{"formula": "low-density amorphous InGaZnO4 (5.24 g/cm³)", "case": "O atom (neighbours Ga at 1.85 Å (which has 5 O), Zn at 1.85 Å (4 O), In at 2.11 Å (5 O)), defect-free, quenched sample 7, 1 eV broadening, energy scale calibrated to ZnO's measured peak", "xc": "r2SCAN with half a core hole", "remark": "such values missed their lab check; a learned potential made the glass", "oxygen K-edge XAS onset (0.25 Mb cross-section threshold) [eV]": 532.71, "O K-edge absorption centroid position in the 528–548 eV window [eV]": 538.72, "X-ray absorption peak energy E_p (O K edge, 1st of 2 peaks) [eV]": 536.9, "O K-edge absorption peak energy (2nd of 2 peaks) [eV]": 544.2}
{"formula": "amorphous In-Zn-O with In:Zn = 2:1", "case": "O atom (neighbours In at 2.04 Å (which has 6 O), In at 2.05 Å (5 O), In at 2.11 Å (5 O)), defect-free, quenched sample 8, 1 eV broadening, energy scale calibrated to ZnO's measured peak", "xc": "LAK with a full core hole on r2SCAN geometries", "remark": "such values missed their lab check; a learned potential made the glass", "oxygen K-edge XAS onset (0.25 Mb cross-section threshold) [eV]": 531.54, "O K-edge absorption centroid position in the 528–548 eV window [eV]": 538.24, "X-ray absorption peak energy E_p (O K edge, 1st of 2 peaks) [eV]": 533.1, "O K-edge absorption peak energy (2nd of 2 peaks) [eV]": 536.4}
{"formula": "amorphous Ga-Zn oxide (Ga:Zn = 5:1)", "case": "O atom (neighbours Ga at 1.83 Å (which has 4 O), Ga at 1.87 Å (5 O), Zn at 2.07 Å (5 O)), defect-free, quenched sample 2, 1 eV broadening, energy scale calibrated to ZnO's measured peak", "xc": "LAK with a full core hole on r2SCAN geometries", "remark": "such values missed their lab check; a learned potential made the glass", "oxygen K-edge XAS onset (0.25 Mb cross-section threshold) [eV]": 532.68, "O K-edge absorption centroid position in the 528–548 eV window [eV]": 538.56, "X-ray absorption peak energy E_p (O K edge, 1st of 2 peaks) [eV]": 535.0, "O K-edge absorption peak energy (2nd of 2 peaks) [eV]": 537.4}
{"formula": "amorphous In-Zn-O with In:Zn = 1:5", "case": "O atom (neighbours Zn at 2.02 Å (which has 4 O), Zn at 2.03 Å (4 O), Zn at 2.11 Å (4 O), In at 2.23 Å (5 O)), defect-free, quenched sample 3, 1 eV broadening, energy scale calibrated to ZnO's measured peak", "xc": "LAK with a full core hole on r2SCAN geometries", "remark": "such values missed their lab check; a learned potential made the glass", "oxygen K-edge XAS onset (0.25 Mb cross-section threshold) [eV]": 531.50, "O K-edge absorption centroid position in the 528–548 eV window [eV]": 538.24, "X-ray absorption peak energy E_p (O K edge, 1st of 3 peaks) [eV]": 534.1, "O K-edge absorption peak energy (2nd of 3 peaks) [eV]": 538.2, "energy position of peak 3 of 3 in the O K-edge absorption spectrum [eV]": 545.8}
{"formula": "amorphous In-Ga-Zn oxide (In:Ga:Zn = 1:1:2)", "case": "O atom (neighbours Ga at 1.91 Å (which has 4 O), Ga at 1.94 Å (4 O), Zn at 1.95 Å (4 O)), defect-free, quenched sample 6, 1 eV broadening, energy scale calibrated to ZnO's measured peak", "xc": "r2SCAN with half a core hole", "remark": "such values missed their lab check; a learned potential made the glass", "oxygen K-edge XAS onset (0.25 Mb cross-section threshold) [eV]": 532.48, "O K-edge absorption centroid position in the 528–548 eV window [eV]": 538.81, "X-ray absorption peak energy E_p (O K edge, 1st of 4 peaks) [eV]": 534.5, "O K-edge absorption peak energy (2nd of 4 peaks) [eV]": 536.7, "energy position of peak 3 of 4 in the O K-edge absorption spectrum [eV]": 538.5, "O K-edge NEXAFS peak position (4th of 4) [eV]": 541.8}
{"formula": "non-crystalline In–Ga–Zn oxide with [In]:[Ga]:[Zn] = 2:2:1", "case": "O atom (neighbours Zn at 1.89 Å (which has 4 O), In at 2.03 Å (5 O), In at 2.17 Å (6 O)), defect-free, quenched sample 6, 1 eV broadening, energy scale calibrated to ZnO's measured peak", "xc": "r2SCAN with a full core hole", "remark": "such values missed their lab check; a learned potential made the glass", "oxygen K-edge XAS onset (0.25 Mb cross-section threshold) [eV]": 531.10, "O K-edge absorption centroid position in the 528–548 eV window [eV]": 538.34, "X-ray absorption peak energy E_p (O K edge, 1st of 3 peaks) [eV]": 533.2, "O K-edge absorption peak energy (2nd of 3 peaks) [eV]": 536.5, "energy position of peak 3 of 3 in the O K-edge absorption spectrum [eV]": 542.7}
{"formula": "non-crystalline In–Ga–Zn oxide with [In]:[Ga]:[Zn] = 1:4:1", "case": "O atom (of those within 4 Å) whose 1s level changes most at an O vacancy (charge +2)", "xc": "r2SCAN with half a core hole", "remark": "such values missed their lab check; a learned potential made the glass; most sites include a lasting rearrangement of the glass", "site-averaged O K-edge XANES onset energy (34 sites, 0.25 Mb cross-section criterion, 1 eV broadening, energy scale aligned with the measured ZnO peak) [eV]": 532.26, "minimum O K-edge absorption onset over 34 sites (cross-section threshold 0.25 Mb, 1 eV broadening, calibrated to the measured ZnO peak) [eV]": 531.34, "34-site maximum of the O K-shell photoabsorption threshold E_th (0.25 Mb crossing, 1 eV smearing, calibrated to the experimental ZnO peak position) [eV]": 533.45, "1σ scatter of the O K-edge XAS onset over 34 sites [eV]": 0.59, "mean O K-edge absorption threshold energy over the 4 sites coordinated to 2 Ga and 1 Zn (defined at 0.25 Mb, 1 eV broadening, energy axis calibrated on the measured ZnO peak) [eV]": 532.29, "O K-edge onset for O bonded to 3 Ga (σ = 0.25 Mb, 1 eV broadening, calibrated to expt. ZnO peak, avg. of 11 sites) [eV]": 532.67}
{"formula": "amorphous-phase Ga2O3", "case": "O atom (neighbours Ga at 1.78 Å (which has 4 O), Ga at 1.97 Å (6 O), Ga at 2.00 Å (6 O)), defect-free, quenched sample 8, 1 eV broadening, energy scale calibrated to ZnO's measured peak", "xc": "LAK with a full core hole on r2SCAN geometries", "remark": "such values missed their lab check; a learned potential made the glass", "oxygen K-edge XAS onset (0.25 Mb cross-section threshold) [eV]": 531.94, "O K-edge absorption centroid position in the 528–548 eV window [eV]": 538.91, "X-ray absorption peak energy E_p (O K edge, 1st of 3 peaks) [eV]": 535.1, "O K-edge absorption peak energy (2nd of 3 peaks) [eV]": 539.4, "energy position of peak 3 of 3 in the O K-edge absorption spectrum [eV]": 546.8}
{"formula": "non-crystalline In–Ga–Zn oxide with [In]:[Ga]:[Zn] = 3:2:1", "case": "O atom (neighbours Ga at 1.89 Å (which has 3 O), Zn at 1.93 Å (4 O), In at 2.11 Å (5 O); 3.18 Å from the defect) at an O vacancy (charge 0; the missing O was bonded to 2 In, 1 Ga and 1 Zn; nearest metals Zn at 1.7 Å, Ga at 1.7 Å, In at 2.6 Å, In at 3.0 Å and In at 3.7 Å), 1 eV broadening, energy scale calibrated to ZnO's measured peak", "xc": "r2SCAN with half a core hole", "remark": "such values missed their lab check; a learned potential made the glass", "oxygen K-edge XAS onset (0.25 Mb cross-section threshold) [eV]": 530.84, "O K-edge absorption centroid position in the 528–548 eV window [eV]": 538.70, "X-ray absorption peak energy E_p (O K edge, 1st of 4 peaks) [eV]": 533.6, "O K-edge absorption peak energy (2nd of 4 peaks) [eV]": 535.2, "energy position of peak 3 of 4 in the O K-edge absorption spectrum [eV]": 539.2, "O K-edge NEXAFS peak position (4th of 4) [eV]": 544.5}
{"formula": "non-crystalline In–Ga–Zn oxide with [In]:[Ga]:[Zn] = 2:3:1", "case": "O atom (neighbours Ga at 1.83 Å (which has 5 O), Ga at 1.96 Å (5 O), In at 2.26 Å (5 O)), defect-free, quenched sample 1, rearranged to a lower form, 1 eV broadening, energy scale calibrated to ZnO's measured peak", "xc": "r2SCAN with half a core hole", "remark": "such values missed their lab check; a learned potential made the glass", "oxygen K-edge XAS onset (0.25 Mb cross-section threshold) [eV]": 531.68, "O K-edge absorption centroid position in the 528–548 eV window [eV]": 538.72, "X-ray absorption peak energy E_p (O K edge, 1st of 2 peaks) [eV]": 534.3, "O K-edge absorption peak energy (2nd of 2 peaks) [eV]": 539.5}
{"formula": "amorphous In-Zn-O with In:Zn = 5:1", "case": "O atom (neighbours In at 2.10 Å (which has 5 O), In at 2.16 Å (6 O), In at 2.23 Å (6 O), In at 2.38 Å (6 O)), defect-free, quenched sample 7, rearranged to a lower form, 1 eV broadening, energy scale calibrated to ZnO's measured peak", "xc": "LAK with a full core hole on r2SCAN geometries", "remark": "such values missed their lab check; a learned potential made the glass", "oxygen K-edge XAS onset (0.25 Mb cross-section threshold) [eV]": 531.32, "O K-edge absorption centroid position in the 528–548 eV window [eV]": 538.21, "X-ray absorption peak energy E_p (O K edge, 1st of 3 peaks) [eV]": 533.2, "O K-edge absorption peak energy (2nd of 3 peaks) [eV]": 535.7, "energy position of peak 3 of 3 in the O K-edge absorption spectrum [eV]": 539.7}
{"formula": "non-crystalline In–Ga–Zn oxide with [In]:[Ga]:[Zn] = 2:1:2", "case": "O atom (neighbours Ga at 1.89 Å (which has 5 O), Zn at 2.07 Å (3 O), Zn at 2.07 Å (4 O), Zn at 2.12 Å (5 O), Zn at 2.32 Å (4 O); 3.16 Å from the defect) at an O vacancy (charge 0; the missing O was bonded to 1 Ga and 3 Zn; nearest metals Zn at 1.2 Å, Ga at 1.9 Å, Zn at 2.3 Å, Zn at 2.6 Å and Zn at 3.6 Å), 1 eV broadening, energy scale calibrated to ZnO's measured peak", "xc": "LAK with a full core hole on r2SCAN geometries", "remark": "such values missed their lab check; a learned potential made the glass", "oxygen K-edge XAS onset (0.25 Mb cross-section threshold) [eV]": 532.45, "O K-edge absorption centroid position in the 528–548 eV window [eV]": 538.75, "X-ray absorption peak energy E_p (O K edge, 1st of 2 peaks) [eV]": 534.5, "O K-edge absorption peak energy (2nd of 2 peaks) [eV]": 540.9}
{"formula": "non-crystalline In–Ga–Zn oxide with [In]:[Ga]:[Zn] = 10:1:1", "case": "O atom (neighbours Zn at 1.96 Å (which has 4 O), In at 2.15 Å (5 O), In at 2.27 Å (6 O), In at 2.33 Å (6 O); 2.14 Å from the defect) at an O vacancy (charge +2; the missing O was bonded to 2 In and 2 Zn; nearest metals Zn at 2.2 Å, In at 2.3 Å, In at 2.5 Å, Zn at 2.5 Å and In at 3.4 Å), 1 eV broadening, energy scale calibrated to ZnO's measured peak", "xc": "r2SCAN with half a core hole", "remark": "such values missed their lab check; a learned potential made the glass", "oxygen K-edge XAS onset (0.25 Mb cross-section threshold) [eV]": 530.92, "O K-edge absorption centroid position in the 528–548 eV window [eV]": 538.25, "X-ray absorption peak energy E_p (O K edge, 1st of 5 peaks) [eV]": 533.0, "O K-edge absorption peak energy (2nd of 5 peaks) [eV]": 534.7, "energy position of peak 3 of 5 in the O K-edge absorption spectrum [eV]": 536.7, "O K-edge NEXAFS peak position (4th of 5) [eV]": 539.1}
{"formula": "amorphous In-Ga-Zn oxide (In:Ga:Zn = 2:1:1)", "case": "O atom (neighbours Zn at 2.07 Å (which has 4 O), In at 2.15 Å (5 O), In at 2.26 Å (5 O), In at 2.35 Å (6 O)), defect-free, quenched sample 5, 1 eV broadening, energy scale calibrated to ZnO's measured peak", "xc": "r2SCAN with a full core hole", "remark": "such values missed their lab check; a learned potential made the glass", "oxygen K-edge XAS onset (0.25 Mb cross-section threshold) [eV]": 531.32, "O K-edge absorption centroid position in the 528–548 eV window [eV]": 537.87, "X-ray absorption peak energy E_p (O K edge, 1st of 3 peaks) [eV]": 533.3, "O K-edge absorption peak energy (2nd of 3 peaks) [eV]": 537.6, "energy position of peak 3 of 3 in the O K-edge absorption spectrum [eV]": 545.8}
{"formula": "amorphous-phase In2O3", "case": "O atom (neighbours In at 2.07 Å (which has 5 O), In at 2.08 Å (5 O), In at 2.11 Å (4 O)), defect-free, quenched sample 7, 1 eV broadening, energy scale calibrated to ZnO's measured peak", "xc": "r2SCAN with half a core hole", "remark": "such values missed their lab check; a learned potential made the glass", "oxygen K-edge XAS onset (0.25 Mb cross-section threshold) [eV]": 531.18, "O K-edge absorption centroid position in the 528–548 eV window [eV]": 538.67, "X-ray absorption peak energy E_p (O K edge, 1st of 4 peaks) [eV]": 533.5, "O K-edge absorption peak energy (2nd of 4 peaks) [eV]": 536.2, "energy position of peak 3 of 4 in the O K-edge absorption spectrum [eV]": 539.8, "O K-edge NEXAFS peak position (4th of 4) [eV]": 546.2}
{"formula": "amorphous In-Ga-O with In:Ga = 2:1", "case": "O atom (neighbours In at 2.07 Å (which has 5 O), In at 2.08 Å (5 O), In at 2.11 Å (6 O)), defect-free, quenched sample 6, 1 eV broadening, energy scale calibrated to ZnO's measured peak", "xc": "LAK with a full core hole on r2SCAN geometries", "remark": "such values missed their lab check; a learned potential made the glass", "oxygen K-edge XAS onset (0.25 Mb cross-section threshold) [eV]": 531.31, "O K-edge absorption centroid position in the 528–548 eV window [eV]": 538.47, "X-ray absorption peak energy E_p (O K edge, 1st of 5 peaks) [eV]": 533.0, "O K-edge absorption peak energy (2nd of 5 peaks) [eV]": 534.9, "energy position of peak 3 of 5 in the O K-edge absorption spectrum [eV]": 538.3, "O K-edge NEXAFS peak position (4th of 5) [eV]": 544.4}
{"formula": "amorphous In-Ga-O with In:Ga = 1:5", "case": "O atom (of those within 4 Å) whose 1s level changes most at an O vacancy (charge +2)", "xc": "r2SCAN with a full core hole", "remark": "such values missed their lab check; a learned potential made the glass; some sites aren't minima in HSE06; most sites include a lasting rearrangement of the glass", "mean O K-edge absorption threshold energy over the 4 sites coordinated to 2 In and 2 Ga (defined at 0.25 Mb, 1 eV broadening, energy axis calibrated on the measured ZnO peak) [eV]": 532.54, "mean O K-edge absorption threshold energy over the 6 sites coordinated to 1 In and 2 Ga (defined at 0.25 Mb, 1 eV broadening, energy axis calibrated on the measured ZnO peak) [eV]": 532.37, "spectral center of mass of the oxygen K-edge XAS within 528–548 eV, after 1 eV broadening and alignment to the measured ZnO peak, mean over 38 sites [eV]": 538.61, "centre of gravity of the oxygen K-edge X-ray absorption from 528 to 548 eV, with 1 eV broadening and the energy scale set by the measured ZnO peak, smallest of 38 site values [eV]": 538.06, "O K-edge absorption centroid (528–548 eV, 1 eV broadening, calibrated to the measured ZnO peak, maximum over 38 sites) [eV]": 539.23, "1σ of the O K-edge XANES centroid (N = 38 sites) [eV]": 0.25}
{"formula": "non-crystalline In–Ga–Zn oxide with [In]:[Ga]:[Zn] = 1:3:6", "case": "O atom (of those within 4 Å) whose 1s level changes most at an O vacancy (charge +2)", "xc": "r2SCAN with half a core hole", "remark": "such values missed their lab check; a learned potential made the glass; some sites aren't minima in HSE06; most sites include a lasting rearrangement of the glass", "mean O K-edge absorption threshold energy over the 3 sites coordinated to 1 Ga and 2 Zn (defined at 0.25 Mb, 1 eV broadening, energy axis calibrated on the measured ZnO peak) [eV]": 531.89, "mean O K-edge absorption threshold energy over the 6 sites coordinated to 1 Ga and 3 Zn (defined at 0.25 Mb, 1 eV broadening, energy axis calibrated on the measured ZnO peak) [eV]": 532.25, "mean O K-edge absorption onset over the 4 sites bonded to 1 In, 1 Ga and 1 Zn (cross-section threshold 0.25 Mb, 1 eV broadening, calibrated to the measured ZnO peak) [eV]": 531.58, "mean O K-edge absorption onset over the 7 sites bonded to 1 In, 1 Ga and 2 Zn (cross-section threshold 0.25 Mb, 1 eV broadening, calibrated to the measured ZnO peak) [eV]": 532.19, "mean O K-edge absorption threshold energy over the 3 sites coordinated to 1 In and 3 Zn (defined at 0.25 Mb, 1 eV broadening, energy axis calibrated on the measured ZnO peak) [eV]": 531.55, "O K-edge onset for O bonded to 4 Zn (σ = 0.25 Mb, 1 eV broadening, calibrated to expt. ZnO peak, avg. of 3 sites) [eV]": 531.95}
{"formula": "amorphous Ga-Zn oxide (Ga:Zn = 2:1)", "case": "O atom (neighbours Ga at 1.90 Å (which has 4 O), Ga at 1.94 Å (4 O), Zn at 2.00 Å (4 O); 1.95 Å from the defect) at an O vacancy (charge +2; the missing O was bonded to 2 Ga and 1 Zn; nearest metals Zn at 1.8 Å, Ga at 2.1 Å, Ga at 2.6 Å, Zn at 3.0 Å and Ga at 3.3 Å), 1 eV broadening, energy scale calibrated to ZnO's measured peak", "xc": "r2SCAN with a full core hole", "remark": "such values missed their lab check; a learned potential made the glass", "oxygen K-edge XAS onset (0.25 Mb cross-section threshold) [eV]": 532.48, "O K-edge absorption centroid position in the 528–548 eV window [eV]": 538.47, "X-ray absorption peak energy E_p (O K edge, 1st of 2 peaks) [eV]": 534.0, "O K-edge absorption peak energy (2nd of 2 peaks) [eV]": 542.6}
{"formula": "non-crystalline In–Ga–Zn oxide with [In]:[Ga]:[Zn] = 1:3:2", "case": "O atom (neighbours Ga at 1.82 Å (which has 4 O), Zn at 2.04 Å (4 O), In at 2.07 Å (5 O)), defect-free, quenched sample 7, 1 eV broadening, energy scale calibrated to ZnO's measured peak", "xc": "r2SCAN with a full core hole", "remark": "such values missed their lab check; a learned potential made the glass", "oxygen K-edge XAS onset (0.25 Mb cross-section threshold) [eV]": 531.67, "O K-edge absorption centroid position in the 528–548 eV window [eV]": 538.60, "X-ray absorption peak energy E_p (O K edge, 1st of 4 peaks) [eV]": 533.2, "O K-edge absorption peak energy (2nd of 4 peaks) [eV]": 537.1, "energy position of peak 3 of 4 in the O K-edge absorption spectrum [eV]": 539.7, "O K-edge NEXAFS peak position (4th of 4) [eV]": 546.4}
{"formula": "amorphous In-Zn-O with In:Zn = 1:1", "case": "O atom (neighbours Zn at 1.93 Å (which has 4 O), Zn at 2.04 Å (4 O), In at 2.21 Å (5 O), In at 2.47 Å (6 O); 2.46 Å from the defect) at an O vacancy (charge 0; the missing O was bonded to 2 In and 2 Zn; nearest metals Zn at 1.7 Å, In at 1.8 Å, In at 2.1 Å, Zn at 2.3 Å and Zn at 3.0 Å), 1 eV broadening, energy scale calibrated to ZnO's measured peak", "xc": "r2SCAN with half a core hole", "remark": "such values missed their lab check; a learned potential made the glass", "oxygen K-edge XAS onset (0.25 Mb cross-section threshold) [eV]": 531.38, "O K-edge absorption centroid position in the 528–548 eV window [eV]": 537.98, "X-ray absorption peak energy E_p (O K edge, 1st of 3 peaks) [eV]": 533.7, "O K-edge absorption peak energy (2nd of 3 peaks) [eV]": 535.3, "energy position of peak 3 of 3 in the O K-edge absorption spectrum [eV]": 538.6}
{"formula": "amorphous In-Ga-O with In:Ga = 3:1", "case": "random O atom, defect-free", "xc": "LAK with a full core hole on r2SCAN geometries", "remark": "such values missed their lab check; a learned potential made the glass", "site-averaged O K-edge XANES onset energy (64 sites, 0.25 Mb cross-section criterion, 1 eV broadening, energy scale aligned with the measured ZnO peak) [eV]": 531.86, "minimum O K-edge absorption onset over 64 sites (cross-section threshold 0.25 Mb, 1 eV broadening, calibrated to the measured ZnO peak) [eV]": 530.85, "64-site maximum of the O K-shell photoabsorption threshold E_th (0.25 Mb crossing, 1 eV smearing, calibrated to the experimental ZnO peak position) [eV]": 532.94, "1σ scatter of the O K-edge XAS onset over 64 sites [eV]": 0.44, "mean O K-edge absorption threshold energy over the 12 sites coordinated to 2 In and 1 Ga (defined at 0.25 Mb, 1 eV broadening, energy axis calibrated on the measured ZnO peak) [eV]": 531.76, "mean O K-edge absorption threshold energy over the 6 sites coordinated to 2 In and 2 Ga (defined at 0.25 Mb, 1 eV broadening, energy axis calibrated on the measured ZnO peak) [eV]": 532.32}
{"formula": "amorphous In-Ga-O with In:Ga = 1:2", "case": "O atom (of a hydroxyl; neighbours Ga at 1.92 Å (which has 5 O), Ga at 2.04 Å (5 O); H at 0.973 Å; 0.97 Å from the defect) at interstitial H (charge +1; as a hydroxyl; nearest metals Ga at 2.4 Å, Ga at 2.4 Å, Ga at 2.7 Å, Ga at 2.8 Å and Ga at 3.0 Å), 1 eV broadening, energy scale calibrated to ZnO's measured peak", "xc": "r2SCAN with a full core hole", "remark": "such values missed their lab check; a learned potential made the glass; includes a lasting rearrangement of the glass", "oxygen K-edge XAS onset (0.25 Mb cross-section threshold) [eV]": 534.00, "O K-edge absorption centroid position in the 528–548 eV window [eV]": 539.61, "X-ray absorption peak energy E_p (O K edge, 1st of 2 peaks) [eV]": 536.7, "O K-edge absorption peak energy (2nd of 2 peaks) [eV]": 540.5}
{"formula": "non-crystalline In–Ga–Zn oxide with [In]:[Ga]:[Zn] = 2:1:3", "case": "O atom (of those within 4 Å) whose 1s level changes most at an O vacancy (charge 0)", "xc": "r2SCAN with half a core hole", "remark": "such values missed their lab check; a learned potential made the glass; some sites may ionize in a larger cell; some sites include a lasting rearrangement of the glass", "mean O K-edge absorption onset over the 5 sites bonded to 1 In, 1 Ga and 2 Zn (cross-section threshold 0.25 Mb, 1 eV broadening, calibrated to the measured ZnO peak) [eV]": 531.72, "spectral center of mass of the oxygen K-edge XAS within 528–548 eV, after 1 eV broadening and alignment to the measured ZnO peak, mean over 27 sites [eV]": 538.59, "centre of gravity of the oxygen K-edge X-ray absorption from 528 to 548 eV, with 1 eV broadening and the energy scale set by the measured ZnO peak, smallest of 27 site values [eV]": 538.16, "O K-edge absorption centroid (528–548 eV, 1 eV broadening, calibrated to the measured ZnO peak, maximum over 27 sites) [eV]": 539.24, "1σ of the O K-edge XANES centroid (N = 27 sites) [eV]": 0.24, "mean O K-edge absorption centroid energy of the 3 O atoms bonded to 2 In and 1 Ga (window 528–548 eV, broadening 1 eV, energy scale calibrated to the measured peak of ZnO) [eV]": 538.56}
{"formula": "amorphous Ga-Zn-O with Ga:Zn = 1:5", "case": "O atom (neighbours Ga at 1.82 Å (which has 4 O), Zn at 1.93 Å (4 O), Zn at 1.96 Å (3 O); 2.5 Å from the defect) at an O vacancy (charge 0; the missing O was bonded to 1 Ga and 3 Zn; nearest metals Zn at 1.5 Å, Zn at 1.6 Å, Zn at 1.6 Å, Ga at 2.6 Å and Zn at 3.2 Å), 1 eV broadening, energy scale calibrated to ZnO's measured peak", "xc": "LAK with a full core hole on r2SCAN geometries", "remark": "such values missed their lab check; a learned potential made the glass", "oxygen K-edge XAS onset (0.25 Mb cross-section threshold) [eV]": 531.38, "O K-edge absorption centroid position in the 528–548 eV window [eV]": 538.69, "X-ray absorption peak energy E_p (O K edge, 1st of 4 peaks) [eV]": 533.9, "O K-edge absorption peak energy (2nd of 4 peaks) [eV]": 537.4, "energy position of peak 3 of 4 in the O K-edge absorption spectrum [eV]": 542.0, "O K-edge NEXAFS peak position (4th of 4) [eV]": 544.0}
{"formula": "non-crystalline In–Ga–Zn oxide with [In]:[Ga]:[Zn] = 1:1:4", "case": "O atom (neighbours Zn at 1.94 Å (which has 4 O), Zn at 2.02 Å (4 O), Zn at 2.13 Å (3 O), In at 2.15 Å (5 O); 2.59 Å from the defect) at an O vacancy (charge 0; the missing O was bonded to 1 In and 3 Zn; nearest metals Zn at 1.5 Å, Zn at 1.6 Å, Zn at 1.6 Å, In at 2.4 Å and Zn at 3.6 Å), 1 eV broadening, energy scale calibrated to ZnO's measured peak", "xc": "r2SCAN with a full core hole", "remark": "such values missed their lab check; a learned potential made the glass", "oxygen K-edge XAS onset (0.25 Mb cross-section threshold) [eV]": 531.84, "O K-edge absorption centroid position in the 528–548 eV window [eV]": 538.47, "X-ray absorption peak energy E_p (O K edge, 1st of 2 peaks) [eV]": 534.4, "O K-edge absorption peak energy (2nd of 2 peaks) [eV]": 542.3}